DFT results

Formula; Symmetry; System; Theory; Remark; Energy of formation [eV per atom]
IrHf5; C2/m, #12; -; PET-MAD-S 1.6 (machine-learned potential); -; -0.33
ZrSn2Ge3Se12; P1, #1; -; MACE-MPA-0 (machine-learned potential); -; -0.38
Sc2CaTe4; I422, #97; -; r2SCAN; -; -1.30
RhScH6; R-3m, #166; -; MS0; -; -0.31
V2Fe2O7; C2/c, #15; -; r2SCAN; -; -2.16
TaNi4Al5; P4/mmm; -; PET-OMat-S (machine-learned potential); -; -0.58
CuPt8; I4/mmm, #139; -; r²SCAN+rVV10; -; -0.06
AlNbTiC; P-3m1, #164; P-3m1 order with 17% unlike pairs; WC; doubtful: it includes the strain energy of another functional's geometry; -0.70
LaZrN2; R-3m; -; HSE06; doubtful: it includes the strain energy of another functional's geometry; -1.69
Ga2Se3S2; Cm, #8; -; r2SCAN; -; -0.48
MoCu3; P63/mmc; -; r2SCAN; -; 0.37
GaMgHf4N2; P-6m2, #187; -; rSCAN; doubtful: it includes the strain energy of another functional's geometry; -1.14
GaNbF8; Cmmm; -; N12; doubtful: it includes the strain energy of another functional's geometry; -2.89
CoLiSe2; R-3m, #166; -; MS2; doubtful: it includes the strain energy of another functional's geometry; -0.79
Sn2MnZr4Hf2; Amm2, #38; -; rVV10; doubtful: it includes the strain energy of another functional's geometry; -0.27
Ti5TaSb2; P-4m2; -; PBEsol; -; -0.38